DFT results

Nb-doped cubic SrTiO₃ (Pm-3m) with 6.25% of the Ti sites substituted (1.0×10²¹ cm⁻³), neutral dopants arranged periodically, fixed undoped r2SCAN cell, without spin-orbit interaction
functional: r²SCAN
remark: not checked against measurements; forms that distort the whole host were lower
number of conduction electrons per impurity atom: 1